Simulation summary

With DFT (LDA), we obtain for a (11-20)-oriented surface of Sc$_{4}$RhAu$_{2}$Ag (#166) (11.8 Å thin film) (remark: doubtful: it includes the strain energy of another functional's geometry) a surface energy σ of 1.54 J/m^2.
Calculations on a (001)-oriented surface of Zr$_{2}$ZnN (#63) (8.8 Å thin film) with HISS (remark: doubtful: it includes the strain energy of another functional's geometry) yield a surface energy σ of 1.77 J/m^2.